Simulation summary

formula	system	theory	remark	segregation energy ΔE_seg (zero for Y at the film centre, negative = more stable) [eV per Y]
a free-standing (001) film of 6 cation layers cut from monoclinic (P21/c) HfO2	2×1 cell, bare, doped with 2 Y for Hf and 1 O vacancy per 53 Å² cell, dopants in the outermost cation layer	PBEsol on r2SCAN+rVV10 geometries	the same calculation in r2SCAN+rVV10 missed its lab check; the doped film is only metastable with the dopants in the middle	-1.060
isolated slab with 6 metal-atom layers built from bulk ferroelectric Pca21 ZrO2 in the (100) orientation	polar c direction, nothing adsorbed, each 51 Å² 1×2 cell with 1 O vacancy and 2 Y in place of Zr, Y in the second cation plane from the top	r2SCAN+rVV10	this method missed its lab check; the doped film is only metastable; the doped film is only metastable with the dopants in the middle	-0.134
isolated slab with 6 metal-atom layers built from bulk ferroelectric Pca21 Hf0.5Zr0.5O2 in the (100) orientation	polar axis c, Hf and Zr in alternate planes, 1×2 cell, bare, doped with 2 Y for Hf and 1 O vacancy per 51 Å² cell, dopants in the second cation layer at the face with the lower vacuum level before doping	LDA on r2SCAN+rVV10 geometries	the same calculation in r2SCAN+rVV10 missed its lab check; the doped film is only metastable; the doped film is only metastable with the dopants in the middle	-0.095